Simulation summary

| formula | symmetry | functional | result |
|---|---|---|---|
| MnTa2F12 | P-1 | r2SCAN+U+rVV10 shifted to the HSE06 gap | refractive index at long wavelengths 1.55; electronic permittivity 2.41; refractive index at 589 nm 1.57; birefringence at long wavelengths 0.019; birefringence at 589 nm 0.021; Abbe number 60 |
| Cs2UCl2F4 | C2/m | r2SCAN+U | field gradient Vzz (Cs) 4.79 ×10²¹ V/m²; field gradient's asymmetry (Cs) 0.37; quadrupole coupling size (Cs) 0.398 MHz; highest NQR line (Cs) 0.084 MHz; field gradient Vzz (Cl) 3.94 ×10²¹ V/m²; field gradient's asymmetry (Cl) 0.26 |
| CsCuInBr6 | P1 | r2SCAN+rVV10 | energy above hull 57 meV/atom; cohesive energy 2.86 eV/atom; density 4.62 g/cm³ |
| ordered LaBr2.5Cl0.5 | Pm | r2SCAN+rVV10 | field gradient Vzz (Cl) -4.92 ×10²¹ V/m²; field gradient's asymmetry (Cl) 0.35; quadrupole coupling size (Cl) 9.71 MHz; highest NQR line (Cl) 4.96 MHz |